Computed values

Formula; System; Functional; Remark; Result
acid hydrolysis of the Si-O bond in Si(OCH3)2(CH2CH2CH3)-OCH3 by aqueous H3O⁺; 3 further explicit waters, etchant at 1 mol/L, associative path; PBE0-D3(BJ)/SMD//B3LYP-D4; "this method missed its lab check; the change with temperature is unreliable; probably too high, as the hydronium must stay beside the bond"; "log10 of the per-bond transition state theory rate in s⁻¹ at 80 °C in 1 M etchant -2.1; log10 of the per-bond transition state theory rate in s⁻¹ at 160 °C in 1 M etchant -1.1"
acid-promoted hydrolysis of the Si–C linkage in SiF3–CH(SiH3)2 (model compound for SiC or SiCO) with aqueous H3O⁺; 3 further explicit waters, etchant at 1 mol/L, associative path; PBE0-D3(BJ)/SMD//B3LYP-D4; "this method missed its lab check; the change with temperature is unreliable; probably too high, as the hydronium must stay beside the bond"; "log10 of the per-bond transition state theory rate in s⁻¹ at 80 °C in 1 M etchant -16.6; log10 of the per-bond transition state theory rate in s⁻¹ at 160 °C in 1 M etchant -13.3"
aqueous oxidation of the Si-C bond of Si(OH)3-CH3 (a cluster model of a low-k organosilicate) by H2O2 with F⁻; 3 further explicit waters, etchant at 1 mol/L, its parts already together, multistep oxidation; r2SCAN-D4/SMD//B3LYP-D4; "this method missed its lab check; the change with temperature is unreliable"; log₁₀(k_TST/s⁻¹) per bond (80 °C, [preassociated etchant] = 1 M) -4.2
Si-N bond breaking in silicon nitride (modeled by the cluster Si(NH2)3-NHSiH3) by an aqueous HF/HOAc etchant; 3 further explicit waters, etchant at 1 mol/L, its parts already together, associative path; PBE0-D3(BJ)/SMD//B3LYP-D4; "this method missed its lab check; the change with temperature is unreliable; probably overstates the barrier, as another protonated group would leave first; ωB97M-V's Si-N barriers are far below those from measured etch rates"; log₁₀(k_TST/s⁻¹) per bond (80 °C, [preassociated etchant] = 1 M) 8.3
aqueous-phase scission of the gallium–arsenic bond in Ga(OH)2(H2O)-AsH2 (a molecular model for GaAs) by the OH⁻ ion; no further explicit waters, etchant at 1 mol/L, hydrolysis; DLPNO-CCSD(T)/CBS//B3LYP-D4 plus ωB97M-V/SMD solvation; "this method missed its lab check; the change with temperature is unreliable; the metal has fewer neighbors than in many solids, so may react far more easily than its film; the metal may hold too few waters; with so few waters the separated reactants lie too high, so the etchant seems too reactive; ωB97M-V's barriers on metals are below measured ones"; log10 of the per-bond transition state theory rate in s⁻¹ at 80 °C in 1 M etchant -0.9
the aqueous cleavage of the Sn-O bond of Sn(OH)3-OSn(OH)3 (a cluster model of SnO2) by acid hydrolysis with H3O⁺; no further explicit waters, etchant at 1 mol/L, hydrolysis; r2SCAN-D4/SMD//B3LYP-D4; "this method missed its lab check; the change with temperature is unreliable; the metal has fewer neighbors than in many solids, so may react far more easily than its film; the metal may hold too few waters; with so few waters the separated reactants lie too high, so the etchant seems too reactive; ωB97M-V's barriers on metals are below measured ones; forms with a further bridge, which can be much lower, were left out"; "log10 of the per-bond transition state theory rate in s⁻¹ at 80 °C in 1 M etchant 5.7; log10 of the per-bond transition state theory rate in s⁻¹ at 160 °C in 1 M etchant 6.9"
aqueous Si(OH)3-F + H2O reaction (Si–F cleavage assisted by H3PO4); 3 further explicit waters, etchant at 1 mol/L, associative path; LC-ωPBE-D3(BJ)/SMD//B3LYP-D4; "this method missed its lab check; the change with temperature is unreliable"; "log10 of the per-bond transition state theory rate in s⁻¹ at 80 °C in 1 M etchant 0.2; log10 of the per-bond transition state theory rate in s⁻¹ at 160 °C in 1 M etchant 0.5"
the aqueous cleavage of the Ge-Ge bond of GeH2(GeH3)-GeH3 (a cluster model of germanium) by H2F3⁻; 3 further explicit waters, etchant at 1 mol/L, direct path with no adduct; ωB97M-V/C-PCM//B3LYP-D4; "this method missed its lab check; the change with temperature is unreliable; ωB97M-V's barriers for Ge and SiGe are far above those from measured etch rates"; log10 of the per-bond transition state theory rate in s⁻¹ at 80 °C in 1 M etchant -13.3